Simulation summary

formula & symmetry & method & density ρ [g/cm^3] & cohesive energy [eV/atom] & D(E_F) [per eV per atom] \\
\hline
orthorhombic Nb2Mo2C3 & Pmn21, #31 & r2SCAN meta-GGA & 8.35 & 7.05 & 0.50 \\